Simulation summary

Zn₂MgBa₂ (#15) was studied in r2SCAN meta-GGA, where its L* value equals 82, its color coordinate a* equals 2, its colour coordinate b* equals 10 and its colour coordinate C* (CIELAB) equals 10.